Simulation summary

Q: What does PBEsol on r2SCAN+rVV10 geometries give for a free-standing (111) slab of polar orthorhombic (Pca21) ZrO$_{2}$ with 6 cation layers (polar axis c, OH⁻ and H⁺ added on the positive and negative faces (1 × each), co-doped 1 Sr for Zr and 1 O vacancy per 46 Å² cell, dopants in the negative face's top cation layer) (remark: the same calculation in r2SCAN+rVV10 missed its lab check; includes a lasting rearrangement of the host; the doped film is only metastable with the dopants in the middle)?
A: The segregation energy from the film's middle (negative if favorable) is -2.256 eV per Sr.